Simulation summary

With r2SCAN, we obtain for Ni at the Σ7 symmetric tilt GB with (321) boundary plane and [1̄11] rotation axis in fcc Cu (Cu substitutional site, 1.7 Å off the boundary plane, 1 solute/0.96 nm²) (remark: this method missed its lab check) a segregation energy from a substitutional site in bulk Cu (negative if bound) of 0.05 eV.